First-principles data

HSE06 run on Li2CaF4 (P4/nmm) finished: theoretical band gap Eg = 9.69 eV
HSE06 run on BiZnO2Br (No. 99) finished: theoretical band gap Eg = 3.35 eV